Computed values

| Crystal | Symmetry | Case | Theory | Remark | Highest optical phonon frequency at Γ [cm⁻¹] | observed |
|---|---|---|---|---|---|---|
| C | Fd-3m | +3.38% shear strain between [001] and [110] | r²SCAN | without LO-TO splitting | 1370 | unstrained C (diamond, Fd-3m): highest zone-centre phonon 1331 cm⁻¹ (Raman) |
| Pd₆In₃Hf₂Ga | #65 | - | PBEsol | without LO-TO splitting | 178 | - |
| BeLiVO₄ | #82 | under biaxial strain of +2.25% in the (100) plane | r²SCAN | without LO-TO splitting | 884 | - |
| Sr₃CaO₄ | #65 | - | PBEsol | without LO-TO splitting | 454 | - |
| AlPGeS | P3m1 | on the lattice of AlPSiS | r2SCAN+D3(BJ) | without LO-TO splitting | 467 | - |
| Al4SiC4 | P63mc | +3% uniaxial strain along [1-100] | PBEsol | without LO-TO splitting | 891 | - |
| HBr phase III | Cmc21 | at 1 GPa | rVV10 | without LO-TO splitting | 2149 | - |
| Ge₃SSe₅ | #156 | lattice parameters set to Sn₃SSe₅ values | rVV10 | without LO-TO splitting | 231 | - |
| NaRhF₆ | #148 | - | SevenNet-0 (machine-learned potential) | doubtful: it relaxed to a cell whose proportions differ from the given one's by over 8%; without LO-TO splitting | 598 | - |
| HgCd₃ZnTe₅ | #160 | - | PBEsol | without LO-TO splitting | 181 | - |
| In₂AlNAs₂ | #119 | under biaxial strain of -0.5% in the (001) plane | PBEsol | without LO-TO splitting | 423 | - |
| PbCdSnS₃ | #156 | - | r²SCAN | without LO-TO splitting | 249 | - |